Q: What does r²SCAN give for KGdP$_{4}$O$_{12}$ (C2/c, #15)?
A: The energy spacing ΔE between the α- and β-spin valence-band tops is 0.00 eV.

Q: What does r²SCAN give for KNaOsF6 (P312)?
A: The energy spacing ΔE between the α- and β-spin valence-band tops is 0.62 eV.